Computed values

Q: What does DFT (PBE) give for VSiC2 [P3m1]?
A: The lowest zone-centre optic mode frequency (negative when imaginary) is 107.7 cm⁻¹.

Task: estimate the DFT (LDA) result for AgInCl4 [C2/m] (biaxially strained by -0.75% in the (100) plane).
Answer: lowest zone-centre optic mode frequency (negative when imaginary) 37.66 cm⁻¹

Task: estimate the DFT (PBEsol) result for omega-Nb [P6/mmm].
Answer: lowest zone-centre optic mode frequency (negative when imaginary) -174.8 cm⁻¹

Task: estimate the PET-OMAD-S (machine-learned potential) result for Li3Zr2Ir3B [R3m].
Answer: lowest zone-centre optic mode frequency (negative when imaginary) 78.31 cm⁻¹

Task: estimate the DFT (PBE) result for CuPt-type In0.5Ga0.5As (biaxially strained by +0.8% in the (0001) plane).
Answer: lowest zone-centre optic mode frequency (negative when imaginary) 49.77 cm⁻¹

Experiment gives Pb0.5Sr0.5TiO3 (alloy) a refractive index of 2.27 (film, at 532 nm).
Task: estimate the DFT (PBEsol) result for PbSrTi2O6 [Amm2].
Answer: lowest zone-centre optic mode frequency (negative when imaginary) 29.21 cm⁻¹, average high-frequency dielectric constant 6.776 and direction-averaged n(0) 2.603

Q: What does DFT (PBE) give for w-BN [P63mc] (+2.4% biaxial strain in the (0001) plane, other dimensions held)?
A: The lowest zone-centre optic mode frequency (negative when imaginary) is 468.7 cm⁻¹.

Q: What does DFT (PBEsol) give for zinc-blende CuBr (+1% strain applied along the [111] axis)?
A: The lowest zone-centre optic mode frequency (negative when imaginary) is 145.4 cm⁻¹.

Task: estimate the PET-OMat-S (machine-learned potential) result for theta-TaN (+1.2% strain applied along the [0001] axis).
Answer: lowest zone-centre optic mode frequency (negative when imaginary) 493.0 cm⁻¹

Task: estimate the DFT (PBEsol) result for wurtzite ZnS [P63mc].
Answer: lowest zone-centre optic mode frequency (negative when imaginary) 65.12 cm⁻¹

Task: estimate the DFT (LDA) result for CdCl2-type NiCl2 (biaxially strained by -3% in the (0001) plane).
Answer: lowest zone-centre optic mode frequency (negative when imaginary) 187.5 cm⁻¹

Q: What does MACE-MPA-0 (machine-learned potential) give for In2AlBi3 [P3m1]?
A: The lowest zone-centre optic mode frequency (negative when imaginary) is 24.72 cm⁻¹.

Task: estimate the Tersoff (force field) result for ordered Ge0.375Si0.625 [Cm].
Answer: lowest zone-centre optic mode frequency (negative when imaginary) 136.1 cm⁻¹

Task: estimate the DFT (PBEsol) result for InAl2AsBi2 [Cm].
Answer: lowest zone-centre optic mode frequency (negative when imaginary) 28.01 cm⁻¹

Task: estimate the PET-OMat-S (machine-learned potential) result for LiAlS2 [R3m].
Answer: lowest zone-centre optic mode frequency (negative when imaginary) 90.31 cm⁻¹

Task: estimate the PET-MAD-S 1.6 (machine-learned potential) result for La3HgN [Pm-3m] (under 1 GPa pressure).
Answer: lowest zone-centre optic mode frequency (negative when imaginary) 31.24 cm⁻¹

Q: What does PET-OMat-S+D3(BJ) (machine-learned potential) give for Sb4S3Te3 [C2/m]?
A: The lowest zone-centre optic mode frequency (negative when imaginary) is -28.02 cm⁻¹.

Task: estimate the PET-OMat-S (machine-learned potential) result for MoSiC2 [P-4m2].
Answer: lowest zone-centre optic mode frequency (negative when imaginary) 210.8 cm⁻¹

Task: estimate the GFN1-xTB (tight binding) result for CaF2-type CoSi2 (biaxially strained by +1% in the (001) plane).
Answer: lowest zone-centre optic mode frequency (negative when imaginary) 290.9 cm⁻¹

Q: What does DFT (r2SCAN) give for 1H-CaAlSi (+1.5% equibiaxial strain in (0001), other strain components zero)?
A: The lowest zone-centre optic mode frequency (negative when imaginary) is 121.1 cm⁻¹.

Q: What does DFT (PBEsol) give for Mg2SiO4 [P-3m1] (-1% strain applied along the [0001] axis)?
A: The lowest zone-centre optic mode frequency (negative when imaginary) is 147.8 cm⁻¹.

Q: What does SevenNet-0 (machine-learned potential) give for CsNaOs4O12 [I-4m2] (remark: doubtful)?
A: The lowest zone-centre optic mode frequency (negative when imaginary) is -78.98 cm⁻¹.

Task: estimate the PET-MAD-S 1.6 (machine-learned potential) result for ordered Si0.5Ge0.25Sn0.25 [P-4m2] (biaxially strained by +1% in the (110) plane).
Answer: lowest zone-centre optic mode frequency (negative when imaginary) 88.59 cm⁻¹

Q: What does PET-OMat-S (machine-learned potential) give for Ti2CoAl [P4/mmm]?
A: The lowest zone-centre optic mode frequency (negative when imaginary) is 139.3 cm⁻¹.

Q: What does MACE-MPA-0 (machine-learned potential) give for La2RuVO6 [P4/mmm]?
A: The lowest zone-centre optic mode frequency (negative when imaginary) is -101.4 cm⁻¹.

Q: What does WC give for α-Sc (biaxially strained by +2.25% in the (10-10) plane)?
A: The lowest zone-centre optic mode frequency (negative when imaginary) is 128.2 cm⁻¹.

Q: What does PET-MAD-S 1.6 (machine-learned potential) give for WRu3O8 [P2/m]?
A: The lowest zone-centre optic mode frequency (negative when imaginary) is -36.87 cm⁻¹.

Q: What does DFT (PBEsol) give for hcp Ag [P63/mmc] (biaxially strained by +1.5% in the (0001) plane)?
A: The lowest zone-centre optic mode frequency (negative when imaginary) is 76.39 cm⁻¹.

Q: What does DFT (PBEsol) give for HfSiC2 [P-4m2]?
A: The lowest zone-centre optic mode frequency (negative when imaginary) is 211.4 cm⁻¹.

Task: estimate the DFT (LDA) result for ordered AlP0.5As0.5 [P3m1] (+1.5% [11-20] uniaxial strain, lateral dimensions fixed).
Answer: lowest zone-centre optic mode frequency (negative when imaginary) 49.41 cm⁻¹, average high-frequency dielectric constant 8.915 and direction-averaged n(0) 2.986

Q: What does PBE+D3(BJ) give for cinnabar-type HgO?
A: The lowest zone-centre optic mode frequency (negative when imaginary) is 37.81 cm⁻¹.

Task: estimate the r2SCAN+rVV10 result for ZrHf2SSe5 [P3m1] (+1% [0001] uniaxial strain, lateral dimensions fixed).
Answer: lowest zone-centre optic mode frequency (negative when imaginary) 16.92 cm⁻¹